{"formula": "Ge1 N2 O1 Si1", "sg": "P21, no. 4", "case": "+1.5% (100) biaxial strain", "xc": "PBEsol", "theoretical energy band gap [eV]": 3.39}
{"formula": "MgCdTe2", "sg": "I-42d", "xc": "r²SCAN+D3(BJ)", "theoretical energy band gap [eV]": 2.17}